DFT results

DFT (PBEsol) predicts that HgMgSe$_3$TeZn$_2$ [No. 8] (biaxial ε$_∥$ = -3%, (001) plane) has an electron effective mass of 0.09 m_e. DFT (PBEsol) predicts that Y3ScO6 [R3] (+0.8% uniaxial strain along [0001]) (remark: doubtful) has an electron effective mass of 0.65 m_e. r²SCAN+rVV10 predicts that C$_2$H$_7$N$_3$O$_2$ [No. 2] (pressure: 2 GPa) has an electron effective mass of 2.86 m_e. DFT (r2SCAN) predicts that AlGa$_2$In$_4$P$_7$ [No. 160] has an electron effective mass of 0.13 m_e. DFT (PBEsol) predicts that Cd2Pb2SSe2Te [Amm2] (remark: doubtful) has an electron effective mass of 0.33 m_e. AK13 gives FeLiS$_2$ [No. 122] an electron effective mass of 2.04 m_e. DFT (r2SCAN) predicts that Bi$_2$MgO$_4$ [No. 12] (pressure: 4.5 GPa) has an electron effective mass of 0.72 m_e. TASK predicts that AgBC$_4$N$_4$ [No. 215] (pressure: 6 GPa) (remark: doubtful) has an electron effective mass of 2.96 m_e. DFT (PBEsol) gives PbBPO5 [P3221] an electron effective mass of 0.78 m_e. DFT (PBEsol) predicts that ordered MgS0.2Se0.2Te0.6 [R3m] (+2.4% uniaxial strain along [1-100], other dimensions held) has an electron effective mass of 0.20 m_e. hybrid DFT (HSE06) predicts that CeCs$_2$I$_6$ [No. 164] (remark: doubtful) has an electron effective mass of 4.30 m_e. HLE16 gives HgK$_2$Se$_4$Si [No. 121] (in the unit cell of K$_2$HgGeSe$_4$) (remark: doubtful) an electron effective mass of 0.71 m_e. SCAN+rVV10 predicts that Ga2SnI6 [R3] (remark: doubtful) has an electron effective mass of 0.84 m_e. DFT (PBEsol) gives ordered Cd$_{0.625}$Hg$_{0.375}$S [No. 156] (biaxial ε$_∥$ = -1.6%, (11$\bar{2}$0) plane) (remark: doubtful: the gap is so narrow that the bands may be inverted) an electron effective mass of 0.05 m_e. rev-vdW-DF2 predicts that AgCNO [No. 11] (pressure: 3 GPa) (remark: doubtful) has an electron effective mass of 1.70 m_e. r²SCAN+D3(BJ) gives C$_7$H$_3$F$_2$As [No. 11] an electron effective mass of 2.81 m_e.